We ran ωB97M-V//PBE0-D3(BJ) on the gas-phase reaction BF3(py) → BF3 + pyridine (py: pyridine) (remark: this method missed its lab check) and found that its free energy change ΔG for the reaction at 500 K, 1 bar is 19 kJ/mol and its free energy change ΔG for the reaction at 700 K, 1 bar is -13 kJ/mol.